Compound & Case & Functional & Remark & Result \\
\hline
α-cristobalite SiO$_{2}$(101) slab bearing 4.9 single silanols (≡Si-OH) per square nanometer of surface & band of the Si-O stretch of OH bonded to Hf and Si (one mode per cell) at the reacting site after the step O-H* + HfBr4 → O-HfBr3* + HBr, cell area 1.6 nm² & r²SCAN+rVV10 & not checked against measurements; the product may have lower forms; less sure, as it couples to atoms that were held & infrared intensity (per cell, field normal to the surface) 35 km/mol \\
H-passivated Si(100)-2×1 surface made up of H–Si–Si–H dimers & band of the bend of SiH bonded to three Si (12 modes per cell) at the reacting site before the step Si-H* + Ru(EtCp)(dmpd) → Si-Ru(EtCp)* + Hdmpd (dmpd = 2,4-dimethylpentadienyl), cell area 1.2 nm² & r²SCAN+rVV10 & not checked against measurements & infrared intensity (per cell, field normal to the surface) 1.2 km/mol \\
β-Si$_{3}$N$_{4}$(10$\bar{1}$0) with NH$_{2}$ and NH coverages of 4.5 and 4.5 nm⁻² & band of the rock of NH2 bonded to Si (the lower in wavenumber of 2 such; one mode per cell) at the reacting site after the step N-H* + Hf(NMe2)4 → N-Hf(NMe2)3* + HNMe2, cell area 1.3 nm² & DFT-PBEsol & not checked against measurements; the product may have lower forms & infrared intensity (per cell, field normal to the surface) 2.5 km/mol \\
Ge(110) with adsorbed H covering the rest of the surface & band of the Ge-H stretch of GeH bonded to three Ge (one mode per cell) beside the reacting site before the step SiH3CH3(g) → SiH2CH3* + H* (at two bonded surface atoms (bare Ge and bare Ge)), cell area 1.4 nm² & r²SCAN+rVV10 & not checked against measurements & infrared intensity (per cell, field normal to the surface) 17 km/mol \\
Ru(0001), with a quarter layer of O in hcp hollows (2×2) & band of the antisymmetric deformation of CH3 bonded to N (the lower in wavenumber of 2 such; one mode per cell) at the reacting site after the step Hf(NMe2)4 → Hf(NMe2)3* + NMe2*, cell area 1.0 nm² & DFT-PBEsol & not checked against measurements; the product may have lower forms & infrared intensity (per cell, field normal to the surface) 0.4 km/mol \\
amorphous InGaZnO$_{4}$ slab bearing 6.9 OH per square nanometer of surface & band of the antisymmetric C-H stretch of CH3 bonded to Sn (4 modes per cell) at the reacting site after the step O-SnMe3* + H2O → O-SnMe2(OH)* + CH4 (earlier: SnMe4 binds at O-H and loses Me as CH4), cell area 1.2 nm² & DFT-PBEsol & not checked against measurements; one small patch, and a learned potential made the glass; another conformer than in r2SCAN+rVV10; the product may have lower forms; rough, from few k-points & infrared intensity (per cell, summed over both in-plane directions) 120 km/mol \\
hydroxylated α-Al$_{2}$O$_{3}$(0001) (15.3 bridging OH/nm²) & band of the umbrella of CH3 bonded to Si (3 modes per cell) at the reacting site before the step O-SiMe3* + AlMe3 → O-AlMe2* + SiMe4 (earlier: SiMe3(NMe2) binds at O-H and loses NMe2 as HNMe2), cell area 1.4 nm² & r²SCAN+rVV10 & not checked against measurements & infrared intensity (per cell, field normal to the surface) 31 km/mol \\
pristine AlN(10$\bar{1}$0) & band of the antisymmetric N-C stretch of CH3 bonded to N (mixed with the rock of CH3 bonded to N; the 3rd highest in wavenumber of 3 such; 2 modes per cell) at the reacting site after the step Hf(NMe2)4 → Hf(NMe2)3* + NMe2*, cell area 0.9 nm² & DFT-PBEsol & not checked against measurements; the product may have lower forms & infrared intensity (per cell, field normal to the surface) 0.2 km/mol \\
amorphous HfO$_{2}$ slab bearing 6.7 OH per square nanometer of surface & band of the O-H stretch of OH bonded to two Hf (2 modes per cell) at the reacting site before the step O-H* + MoO2Cl2 → O-MoO2Cl* + HCl, cell area 1.2 nm² & DFT-PBEsol & not checked against measurements; one small patch, and a learned potential made the glass & infrared intensity (per cell, field normal to the surface) 65 km/mol \\
4H-SiC(0001), with one OH on each top Si atom & band of the bend of OH bonded to Mo and Si (the lower in wavenumber of 2 such; one mode per cell) at the reacting site after the step O-H* + MoO2Cl2 → O-MoO2Cl* + HCl, 1.0 nm² cell & DFT-PBEsol & not checked against measurements; an idealized termination; the product may have lower forms; rough, from few k-points & infrared intensity (per cell, summed over both in-plane directions) 7.0 km/mol \\
hydroxyl-bearing (111) face of In$_{2}$O$_{3}$ (bixbyite structure) with 3.4 OH per nm² in bridging sites & band of the Hf-O stretch of OH bonded to Hf and In (mixed with the In-O stretch of OH bonded to Hf and In; one mode per cell) at the reacting site after the step O-H* + HfCl4 → O-HfCl3* + HCl, cell area 1.8 nm² & rev-vdW-DF2 & not checked against measurements; noisy force constants; the product may have lower forms & infrared intensity (per cell, field normal to the surface) 5.5 km/mol \\
clean Rh(111) surface & band of the C-C stretch of CH bonded to two C and Co (mixed with the bend of CH bonded to two C and Co; the higher in wavenumber of 2 such; 2 modes per cell) at the reacting site after the step CoCp(CO)2 → Co(C5H5)(CO)* + CO*, cell area 1.0 nm² & DFT-PBEsol & not checked against measurements; the product may have lower forms & infrared intensity (per cell, field normal to the surface) 0.0 km/mol \\
clean Mo(110) surface & band of the antisymmetric Mo-C stretch of CH2 bonded to three Mo (one mode per cell) at the reacting site after the step Me* → CH2* + H* (earlier: Me is adsorbed alone), cell area 1.1 nm² & rev-vdW-DF2 & not checked against measurements; the product may have lower forms & infrared intensity (per cell, field normal to the surface) 0.1 km/mol \\
clean Al(111) surface & band of the Al-F stretch of F bonded to Al and Mo (the lower in wavenumber of 2 such; 3 modes per cell) at the reacting site after the step MoF6 → MoF5* + F*, cell area 1.1 nm² & r²SCAN+rVV10 & not checked against measurements; the product may have lower forms & infrared intensity (per cell, field normal to the surface) 6.0 km/mol \\